1. reaction RhO(chd)* → Rh(chd)* + O* on Rh(111), chd: 1,3-cyclohexadiene: rev-vdW-DF2 dTS(Rh-O), breaking bond 2.17 Å, TS imaginary mode frequency with a frozen slab (absolute value) 36 cm-1, net charge on the adsorbate at the saddle point (Bader partitioning) -0.40 e, ZPE difference between transition state and initial state 0.00 eV